{"formula": "monoclinic ScInGaN3", "sg": "Cc, No. 9", "case": "neutral Sc vacancy defect, relative to the pure elements, supercell of 36 atoms", "xc": "DFT-r2SCAN", "formation energy [eV]": 9.78}
{"formula": "orthorhombic ScPd4ZnInGa", "sg": "Immm, No. 71", "xc": "DFT (LDA)", "theoretical bandgap energy [eV]": 0.00}
{"formula": "wurtzite ZnS", "case": "substitutional Re on the Zn site, substituted fraction x = 1/24", "xc": "DFT-PBEsol", "net μ_spin per cell [μB]": 1, "largest atomic spin magnetic moment [μB]": 0.390}
{"formula": "CaPt2In7", "sg": "Fmmm", "case": "Zn substituting for In (12-fold site), 1 in 21", "xc": "DFT-r2SCAN", "density of states within about 0.4 eV of the Fermi energy [states/eV per atom]": 0.361}